Simulation summary

Ca2MgSe3 (space group Immm)
functional: WC
remark: doubtful
electron effective mass: 0.41 electron masses

BTeF (space group P3m1)
functional: rev-vdW-DF2
formation energy: -1.0 eV per atom

Cs4Li4PoTe3 (space group I4mm)
functional: r²SCAN
electron effective mass: 0.37 electron masses

CdPb3Sn2S6 (space group Pm)
functional: GGA-PBEsol
computed band gap: 0.0 eV

MgZn2SSe2 (space group I-4m2)
functional: PBEsol+D3(BJ)
volume: 22 Å³ per atom

diniobium carbide (Nb2C) (space group P-3m1)
functional: r²SCAN
resistivity times mean free path, ρλ (along c): 22.83 10⁻¹⁶ Ω m²

CaAg4P2 (space group Cmmm), under an applied pressure of 10 GPa
functional: MACE-MPA-0 (machine-learned potential)
volume: 17 Å³ per atom

In2TaNbO8 (space group P2)
functional: GGA-PBEsol
static dielectric constant: 19

Sn2SSe (space group C2/m)
functional: MACE-MPA-0 (machine-learned potential)
highest zone-centre vibration of the computed cell: 189.0 cm⁻¹

CuAl2-type AgIn2
functional: r²SCAN+SOC
formation energy: 0.0 eV per atom

MnPt2Ga (space group P4/mmm)
functional: HSE
remark: not the ground state
magnetic moment: 1.1 μB per atom

TaGaSeCl4 (space group C2)
functional: r²SCAN+rVV10
volume: 26 Å³ per atom

InAsS3Se (space group P1)
functional: GGA-PBEsol
static dielectric constant: 12

La3LuO6 (space group P3m1)
functional: HSE
formation energy: -3.5 eV per atom

BeMg4S3Te2 (space group R3m)
functional: GGA-PBEsol
remark: without LO-TO splitting
highest zone-center phonon: 507 cm⁻¹

Ta3In (space group Pm-3n)
functional: HSE
formation energy: 0.1 eV per atom